Calculated properties

When a substitutional fluorine impurity (F_O) in amorphous In-Ga-Zn-O of composition In:Ga:Zn = 3:1:2 (O site with Ga–O = 1.80 Å and In–O = 2.07, 2.24 Å before defect formation, E<sub>F</sub> = E<sub>CBM</sub>, chemical potentials from ½F<sub>2</sub> and ½O<sub>2</sub>) is calculated with HISS (remark: a learned potential made the glass; not checked against measurements; one site in one model), the formation energy in charge state +1 is -1.03 eV.
We ran r2SCAN meta-GGA on As substituting for Si at the coincidence interface of Si-terminated CoSi2(111) with Ta-terminated WC-type TaN(0001) (most stable site, one solute atom per 0.86 nm², matched at 7:12 surface cells, rotated by 10.9°, TaN strained by -2.2% and -2.2%) (remark: an idealized interface, with no sites tried inside the TaN) and found that its shortest As-Co distance from the solute is 2.26 Å, its shortest As-Ta distance from the solute is 2.54 Å, its shortest As-Si distance from the solute is 2.69 Å, its net atomic charge of the As solute (Bader) is -0.67 e and its atomic volume of the As solute (Voronoi) is 14.5 Å³.
We ran HSE06 on r²SCAN geometries on an O atom (bonded to 1 In, 1 Ga and 1 Zn; 3.16 Å from the defect) at interstitial H (charge -1; as H on metal; nearest metals Zn at 1.6 Å, Zn at 1.7 Å, Ga at 2.5 Å, Ga at 2.8 Å and In at 3.5 Å) in amorphous InGaZnO4 (remark: such values missed their lab check; a learned potential made the glass; usually not the lowest form at this charge; includes a lasting rearrangement of the glass) and found that its ¹⁷O C_Q is 5.54 MHz.
We ran HSE06 hybrid DFT on interstitial Sb in zinc-blende SiGe (F-43m) (an ordered alloy, in the lowest form on its migration path) (remark: a rival form or path lies close; not checked against measurements) and found that its lowest eigenvalue of the elastic dipole tensor in charge state -1, with the Fermi level at the VBM (positive for lattice expansion) is 5.0 eV, its elastic dipole tensor, middle principal component, q = -1, E<sub>F</sub> at VBM, positive if the defect expands the lattice is 6.1 eV and its P<sub>max</sub>(q = -1, E<sub>F</sub> = E<sub>VBM</sub>), largest eigenvalue of the elastic dipole tensor (positive = expansion) is 29.8 eV.
When the reaction Hf* + 4 Cl* + 2 Htfac(g) → Hf vacancy + HfCl2(tfac)2(g) + 2 HCl(g) (tfac = trifluoroacetylacetonate) at a top Hf atom (originally bonded to 4 O and 3 Cl) on chlorinated monoclinic HfO2(-111), with 9.2 Cl per nm² (1.31 nm² cell) is calculated with r²SCAN+rVV10 (remark: this method missed its lab check on which materials etch; includes the strain of a crowded layer; may include a rearrangement of the surface), the overall reaction energy, normalised to the number of atoms removed is 0.60 eV.
When Ga on Si's site next to S on O's site in α-quartz SiO2 (P3221) (charge -1) is calculated with r2SCAN meta-GGA, the q<sub>Bader</sub>(O) for one atom 2.3 Å from the defect center is -1.50 e, the q<sub>Bader</sub>(O) for one atom 2.4 Å from the defect center is -1.50 e, the q<sub>Bader</sub>(O) for one atom 2.5 Å from the defect center is -1.49 e, the q<sub>Bader</sub>(Si) for one atom 2.6 Å from the defect center is 3.14 e, the q<sub>Bader</sub>(O) for one atom 3.1 Å from the defect center is -1.63 e and the q<sub>Bader</sub>(Si) for one atom 3.2 Å from the defect center is 3.24 e.
We ran HISS on Mg<sub>Si</sub> in diamond cubic Si (M<sub>tot</sub> = 2 μ_B at q = 0, M<sub>tot</sub> = 1 μ_B at q = -1) (remark: the spin is unsure; such values missed their lab check) and found that its PL FWHM (0 K, hole capture, initial charge -1) is 0.12 eV.
We ran B2GP-PLYP-D3(BJ)//ωB97X-D3(BJ) on gaseous MoEtCl4 (name: tetrachloro(ethyl)molybdenum) (remark: not checked against measurements) and found that its VIE is 8.39 eV, its adiabatic IE with rearrangement upon ionization is 7.93 eV, its EA_vert is 3.02 eV, its adiabatic electron affinity is 3.49 eV and its vertical detachment energy of the anion is 3.65 eV.